HfSiO4 (I41/amd), Mo migration by the interstitial mechanism, path: the lowest for long-range travel along one line, charge +2 by PBEsol (remark: the supercell may bias an open shell's anisotropy; not checked against measurements) => minimum eigenvalue of ΔP_ij = P_ij(saddle) − ⟨P_ij(ground state)⟩, averaged over orientations, P being the elastic dipole tensor (positive for expansion) -4.0 eV, ΔP_2 (ΔP_1 ≤ ΔP_2 ≤ ΔP_3), principal values of the saddle-point elastic dipole minus the orientation-averaged ground-state dipole, positive = expansive 3.2 eV, largest principal value of the saddle-point elastic dipole tensor relative to the orientationally averaged ground-state dipole tensor (positive for lattice expansion) 8.4 eV
monoclinic ZrO2 (P21/c), Nb on Zr's site next to interstitial F, charge -1, spin 1/2, about C1 symmetry, nucleus: Zr with 7 O at 2.06 to 2.24 Å, 3.42 Å from the atom with the most spin by PBEsol on HSE06 geometries (remark: hardly checked against measurements for such a metal; the isotropic part is numerically unsure by about 3 MHz; the isotropic part lacks core polarization) => ⁹¹Zr Fermi contact term A_iso -9.83 MHz
AlN(10-10), with one OH on each top Al and one H on each top N, gain peak (mostly the N-H stretch of hydrogen-bonded NH bonded to three Al) in the infrared difference spectrum (after less before, reacting groups only, field normal to the surface, 20 cm-1 line width) of the step O-H* + HfCl4 → O-HfCl3* + HCl, 0.9 nm² cell by r2SCAN+rVV10 (remark: not checked against measurements; the product may have lower forms) => IR intensity gain per cell, expressed as a single line of equal peak height 28 km/mol
MgZnO2 in space group Pmc2₁ doped to 1.3×10²¹ cm⁻³ with W on the Mg sublattice (6.25% of sites), ordered alloy, periodic array of neutral dopants, at the undoped r2SCAN lattice, site symmetry m, no spin-orbit coupling by r2SCAN (remark: not checked against measurements; another form is close in energy, and other methods may prefer it) => shift of the valence band maximum on doping, referenced to the host atomic cores -0.038 eV, remaining spectral weight at the top of the valence band 86 %, W character of the VBM 0.2 %, VBM spin splitting (minority − majority) 0.005 eV
zinc-blende GaP (F-43m), Cd on Ga's site next to Te on P's site, charge 0 by r2SCAN => average Bader charge of 3 P atoms 3.1 Å from the defect center -0.80 e, average Bader charge of 3 Ga atoms 3.3 Å from the defect center 0.76 e, average Bader charge of 2 Ga atoms 4.0 Å from the defect center 0.80 e, average Bader charge of 3 Ga atoms 4.8 Å from the defect center 0.80 e, average Bader charge of 3 P atoms 5.1 Å from the defect center -0.79 e
vapor-phase ligand metathesis of RuCl4 with SiH(CH3)3 giving RuHCl3 and SiCl(CH3)3 by ωB97X-D3(BJ) (remark: a ground state's spin is unsure) => Ru–Cl bond distance (reacting bond, first reactant) 2.16 Å, Mayer bond index for the Ru-Cl bond that reacts in the first reactant 1.10, Hirshfeld charge q_Ru in reactant 1 0.51 e
bare (110)-oriented tungsten surface, surface W atom (bonded to 10 W, and to 3 C of the adsorbate; 0.1 Å above the adsorbate-free surface's top heavy atom) beside intact adsorbed benzaldehyde, coverage 0.88 per nm² by RPBE ΔSCF on r2SCAN+rVV10 geometries (remark: its lab check passed, but had no case like this) => E_B(W 4f7/2) (E_F = 0, calibrated to one experimental line) 31.26 eV, tungsten 4f7/2 core-electron binding energy shift (ΔCEBE) from the same level in the substrate -0.13 eV
C diffusion in bulk Rh by r2SCAN+rVV10 (remark: the same calculation in r2SCAN missed its lab check) => energy of substitutional C above the most favourable C configuration there 1.45 eV, energy difference between interstitial C and the most stable state of C there 0.00 eV